Calculations on HI on clean Ru(0001) (coverage 0.99 per nm², intact) with RPBE (remark: the same calculation in r2SCAN+rVV10 missed its lab check; at best metastable, as a reacted form is lower in r2SCAN+rVV10) yield an adsorption energy (negative if bound) of -0.22 eV.
With PBE0-D3(BJ)//ωB97X-D3(BJ), we obtain for the gas-phase dissociative ionization e⁻ + Si(NH2)(OMe)3 → Si(OMe)3 + NH2⁺ + 2 e⁻ (remark: not checked against measurements) a thermochemical threshold energy at 0 K of 15.83 eV.
Calculations on substitutional gold adjacent to the fluorine interstitial (Au_Si–F_i) in diamond cubic elemental silicon (Fd-3m) (charge -1, spin 1/2, about Cs symmetry, nucleus: Si with 4 Si at 2.35 to 2.36 Å, 3.79 Å from the atom with the most spin) with r²SCAN on HSE06 geometries (remark: sensitive to the k-mesh; the isotropic part lacks core polarization) yield an isotropic ²⁹Si hyperfine coupling a of -27.1 MHz and an axial ²⁹Si hyperfine coupling b (A∥ = a + 2b) of -3.86 MHz.
With optB88-vdW//r²SCAN+rVV10, we obtain for an inhibitor layer of butylphosphonic acid (bound by BuPO3H2 → BuPO3H2*) on TiN(111) with θ(O) = 1 at the next N sites and θ(H) = 1/3 on top of the O (1.62 nm² cell) (remark: r2SCAN+rVV10 missed its lab check on layers' densities and losses) a saturation coverage (until sites run out or further molecules gain over 0.5 eV less than the first) of 4.9 molecules per nm².
Calculations on a Zn atom (bonded to 4 O; 3.57 Å from the defect) at interstitial H (charge -1; as H on metal; nearest metals In at 1.7 Å, In at 2.4 Å, In at 3.1 Å, Zn at 3.3 Å and Zn at 3.6 Å) in amorphous In-Ga-Zn oxide (In:Ga:Zn = 4:2:3) with DFT-r2SCAN (remark: not checked against measurements; a learned potential made the glass; usually not the lowest form at this charge; without the cell's charged background, about 0.2 eV higher per unit of positive charge; with the core hole its sign may differ) yield an initial-state Zn 1s binding-energy shift (relative to its element's mean in the defect-free film) of -0.35 eV and an initial-state Zn 1s binding-energy shift (relative to the same atom without the defect) of -0.22 eV.
Calculations on silicon-site carbon adjacent to the copper interstitial (C_Si–Cu_i) in quartz (silicon(IV) oxide) (P3221) (charge +1, atom: O with 1 C at 1.45 Å, 1 Si at 1.68 Å and 1 Cu at 2.06 Å, 1.4 Å from the defect) with HSE06 ΔSCF on r²SCAN geometries (remark: such values missed their lab check) yield a core-level O 1s binding-energy shift (relative to the perfect crystal) of 1.65 eV.
With r²SCAN+rVV10, we obtain for polar orthorhombic (Pca21) Hf0.75Zr0.25O2 with La on 12.5% of the cation sites and compensating vacancies on 3.12% of the O sites (stress-free, one quasi-random Hf21Zr7La4O62 cell, single domain, axis 1 the long one and 3 along the polarization as counted from fluorite) (remark: not checked against measurements) a piezoelectric constant e31 of -1.24 C/m², a piezoelectric constant e32 of -1.34 C/m², a piezoelectric constant e15 of 0.06 C/m² and a piezoelectric constant e24 of 0.49 C/m².
With ωB97M-V/C-PCM//B3LYP-D4, we obtain for the reaction in which H2O2 oxidizes the Si-Si bond of the silicon model cluster SiH(OH)2-SiH3 in water (3 further explicit waters, etchant at 1 mol/L, multistep oxidation) (remark: this method missed its lab check) a Gibbs energy of the reactant complex relative to the separated reactants (25 °C) of 20.3 kJ/mol, a Gibbs energy of the first transition state relative to the separated reactants (Si-O forms and 3 H transfers, 25 °C) of 82.8 kJ/mol, a Gibbs energy of the intermediate relative to the separated reactants (adduct, 25 °C) of 41.5 kJ/mol, a Gibbs energy of the second transition state relative to the separated reactants (Si-O forms, Si-Si breaks, O-O breaks and 2 H transfers, 25 °C) of 93.9 kJ/mol and a Gibbs energy of the product complex relative to the separated reactants (25 °C) of -541.7 kJ/mol.
With RPBE on rescaled r²SCAN geometries, we obtain for the bound vacancy–chlorine pair in Pt (platinum) (Fm-3m) (vacancies in equilibrium, under 1 bar of Cl2, if no compound forms) (remark: not checked against measurements; run without spin, though r2SCAN would give the crystal moments) a log10 of the solubility in Cl atoms per host atom (100 °C) of -42.1, a log10 of the solubility in Cl atoms per host atom (400 °C) of -24.8 and a log10 of the solubility in Cl atoms per host atom (800 °C) of -16.7.
With DFT-r2SCAN, we obtain for ferroelectric orthorhombic (Pca2_1) HfO2 with 1.56% uncompensated oxygen vacancies (per O site) (stress-free, Hf32O63 cell, uniform polarization reversal through the tetragonal structure) (remark: not checked against measurements) a switching barrier of 81.9 meV per formula unit, an energy of the reversed state relative to the start, with the dopants left in place of 0.0 meV per formula unit and a spontaneous polarization (half the charge switched along c) of 52.7 μC/cm².
Calculations on the gas-phase dissociation Ge(O)Me2⁻ → GeMe2⁻ + O with ωB97M-V//ωB97X-D3(BJ) (remark: not checked against measurements) yield a dissociation energy at 0 K of 4.86 eV.
Calculations on N_O in amorphous Ga-Zn oxide (Ga:Zn = 2:1) (at an O site originally bonded to Ga at 1.86 Å, Ga at 1.92 Å, Ga at 2.02 Å) with HSE06 (relaxed in HSE06) (remark: a learned potential made the glass; not checked against measurements, and a related check on crystals missed; one site in one model) yield a transition level below conduction band (0/-1) of 1.47 eV and a transition level above valence band (0/-1) of 1.32 eV.